{"compound": "Ge4 Hf2 Ti3 (100) surface", "space_group": "P2₁/c, No. 14", "system": "d_slab = 12.9 Å", "method": "optB88-vdW", "remark": "doubtful: it includes the strain energy of another functional's geometry", "surface energy [J/m2]": 1.73}
{"compound": "Ba1 In2 Ir1 Pd1 (100) surface", "space_group": "P4/nmm, No. 129", "system": "d_slab = 4.7 Å", "method": "r2SCAN meta-GGA", "surface energy [J/m2]": 0.68}
{"compound": "Pb2 Se1 Te1 (100) surface", "space_group": "P4/nmm, No. 129", "system": "d_slab = 8.9 Å", "method": "r2SCAN meta-GGA", "surface energy [J/m2]": 0.24}
{"compound": "Al5 Co2 Ni2 Ru1 (010) surface", "space_group": "Amm2, No. 38", "system": "d_slab = 8.0 Å", "method": "PET-OMat-S (machine-learned potential)", "surface energy [J/m2]": 1.91}
{"compound": "Co5 Ta1 Ti4 (101) surface", "space_group": "P4/mmm, No. 123", "system": "d_slab = 11.4 Å", "method": "DFT (PBEsol)", "surface energy [J/m2]": 2.69}
{"compound": "Al6 Cu3 Sr2 (101̄0) surface", "space_group": "P6̄2m, No. 189", "system": "d_slab = 20.1 Å", "method": "rev-vdW-DF2", "remark": "doubtful: it includes the strain energy of another functional's geometry", "surface energy [J/m2]": 1.00}
{"compound": "Hg1 S2 Tl4 (100) surface", "space_group": "P1̄, No. 2", "system": "d_slab = 3.9 Å", "method": "vdW-DF-C09", "remark": "doubtful: it includes the strain energy of another functional's geometry", "surface energy [J/m2]": 0.36}
{"compound": "Al1 Cu1 Mo2 Ru4 (112̄0) surface", "space_group": "R3̄m, No. 166", "system": "d_slab = 6.4 Å", "method": "HSE06 hybrid DFT", "remark": "doubtful: it includes the strain energy of another functional's geometry", "surface energy [J/m2]": 2.94}
{"compound": "Cd2HgTe3", "space_group": "Cmc21", "system": "(010) surface, 11.9 Å film", "method": "r2SCAN meta-GGA", "surface energy [J/m2]": 0.19}
{"compound": "Co2Cu2Al", "space_group": "R-3m", "system": "(10-11) surface, 6.6 Å film", "method": "r2SCAN meta-GGA", "remark": "doubtful", "surface energy [J/m2]": 1.34}
{"compound": "Ba3 I2 Si1 (010) surface", "space_group": "Fddd, No. 70", "system": "d_slab = 3.5 Å", "method": "DFT (PBEsol)", "surface energy [J/m2]": 0.34}
{"compound": "In1 Sn1 Zr1 (001) surface", "space_group": "Cmcm, No. 63", "system": "d_slab = 8.3 Å", "method": "DFT (PBEsol)", "surface energy [J/m2]": 1.30}
{"compound": "Al3 Pd4 Zr1 (101̄0) surface", "space_group": "R3̄m, No. 166", "system": "d_slab = 5.0 Å", "method": "r2SCAN meta-GGA", "remark": "doubtful: it includes the strain energy of another functional's geometry", "surface energy [J/m2]": 1.46}
{"compound": "In4 Mg1 Pt1 (100) surface", "space_group": "I4/mcm, No. 140", "system": "d_slab = 6.9 Å", "method": "MACE-MPA-0 (machine-learned potential)", "surface energy [J/m2]": 0.52}
{"compound": "As1 In2 Sb1 (110) surface", "space_group": "Pmc2₁, No. 26", "system": "d_slab = 15.4 Å", "method": "r2SCAN+SOC", "remark": "doubtful: it includes the strain energy of another functional's geometry", "surface energy [J/m2]": 0.45}
{"compound": "Tb2O3", "space_group": "P-3m1", "system": "(0001) surface, 11.5 Å film", "method": "r2SCAN meta-GGA", "remark": "doubtful: the cells may be in different spin or electronic states, so their differences needn't come from the stated change", "surface energy [J/m2]": 1.72}